An In atom (with a share of the trapped electrons; neighbours O at 2.13, 2.15, 2.19, 2.22 and 2.46 Å; nearest metal Ga at 2.62 Å; 3.14 Å from the defect) at interstitial H (charge -1; as a hydroxyl; nearest metals Ga at 2.4 Å, Zn at 2.5 Å, In at 2.5 Å, Zn at 3.0 Å and In at 3.0 Å) in underdense amorphous InGaZnO₄ of density 4.75 g/cm³ was studied in LAK ΔSCF on r²SCAN geometries (remark: not checked against measurements; a learned potential made the glass; it may ionize in a larger cell; metals trap two of the electrons, and in HSE06 such forms are almost never as stable as charge +1; without the cell's charged background, about 0.2 eV higher per unit of positive charge), where its core-level In 3d binding-energy shift (relative to its element's mean in the defect-free film) equals -0.80 eV.
Within r²SCAN+rVV10, the reaction O(surface) + 2 HF(g) → 2 F(surface) + H2O(g) on rearranged F-bearing amorphous SiO₂ surface in which 1.4 O atoms per nm² have each been replaced by 2 F (1.45 nm² surface cell) (remark: not checked against measurements; one patch of a glass that a learned potential made) is found to have a mean reaction energy (from zero up to this coverage) of -1.25 eV and a mean reaction energy (from 0.7 per nm² up to this coverage) of -1.14 eV.